Computed values

r2SCAN+rVV10 gives a single Pb atom adsorbed on a free-standing 1H-MoS2 monolayer containing one substitutional Re at one Mo site (where it lands) a Bader charge on the Pb atom of 0.37 e and a closest Pb–S distance of 2.63 angstrom.